DFT results

HSE06 ΔSCF on r2SCAN geometries predicts that the nearest metal to an H on metal at an O vacancy holding one H (charge +1) in InGaZnO4 (amorphous, low density, 4.75 g/cm³) (remark: not checked against measurements; a learned potential made the glass; some sites include a lasting rearrangement of the glass) has a site-to-site variation (1σ) in the Ga 2p core-level shift across the 12 sites where the atom in question is Ga of 0.31 eV and a site-to-site variation (1σ) in the In 3d core-level shift across the 7 sites where the atom in question is In of 0.22 eV. LAK ΔSCF on r2SCAN geometries predicts that a metal with a share of the trapped electrons at interstitial H (charge -1; with two electrons trapped on metals) in amorphous In-Ga oxide (In:Ga = 1:1) (remark: not checked against measurements; a learned potential made the glass; some sites may ionize in a larger cell; most sites include a lasting rearrangement of the glass; most sites are probably less stable than at charge +1) has a site-to-site variation (1σ) in the Ga 2p core-level shift across the 6 sites where the atom in question is Ga of 0.37 eV.